DFT results

At the ωB97X-D3(BJ) level, the reactant complex of the gas-phase ligand exchange Ti(N(CH3)2)2Cl2 + AlH3 → TiH(N(CH3)2)2Cl + AlH2Cl (singlet) shows a separation of the aluminum and chlorine atoms between which the reaction forms a bond of 4.22 Å and a Mayer bond order of the new Al–Cl bond made by the reaction of 0.00.
At the ωB97X-D3(BJ) level, the transition state of the gas-phase ligand exchange IrCl(CO)3 + Al(C2H5)3 → Ir(C2H5)(CO)3 + Al(C2H5)2Cl (singlet path) shows a forming Al–Cl bond length of 2.30 Å and a Mayer bond order of the forming Al-Cl bond of 0.56.
According to ωB97X-D3(BJ), the gas-phase NbH$_{2}$Cl$_{3}$···AlH$_{3}$ adduct formed prior to ligand exchange to NbH$_{3}$Cl$_{2}$ and AlH$_{2}$Cl (singlet) has a separation of the aluminum and chlorine atoms between which the reaction forms a bond of 3.46 Å and a Mayer bond order of the new Al–Cl bond made by the reaction of 0.00.